Q: What does r2SCAN+rVV10 give for Fm-3m SrCl2(110) on Fm-3m ZrO2(110), fit 2?
A: The work of separation is 1.35 J m⁻², the shortest film–substrate distance is 2.49 Å and the interface dipole Δ is -0.115 eV.